Calculated properties

HfK$_4$Pu$_3$S$_8$ in R$\bar{3}$m by r²SCAN+rVV10 → calculated band gap in the semiconducting spin channel 2.82 eV